Simulation summary

Task: estimate the PBE+D3(BJ) result for ordered Hf0.75Zr0.25S1.75Se0.25 (space group #8) (uniaxial strain ∥ [010]: -1.2%).
Answer: hole conductivity effective mass (directional harmonic mean) 0.302 m0, ΔE vs. the undeformed cell 1.426 meV per atom and tension-positive uniaxial stress -1.672 GPa

Q: What does HSE06@PBE give for GaAl2As3 (space group #156) (uniaxial strain ∥ [1-100]: +0.8%)?
A: The calculated minimum direct energy gap is 1.826 eV.

Q: What does MACE-MPA-0+D3(BJ) (machine-learned potential) give for spinel MnGa2O4 (remark: without LO-TO splitting)?
A: The highest phonon wavenumber at q = 0 (without LO–TO splitting) is 667 cm⁻¹.

Q: What does GGA-PBE give for ordered Sn0.75Ge0.25O2 (space group #71) (+1.5% strain along the [010] axis, no transverse cell relaxation)?
A: The ΔE vs. the undeformed cell is 2.635 meV per atom and the tension-positive uniaxial stress is 4.923 GPa.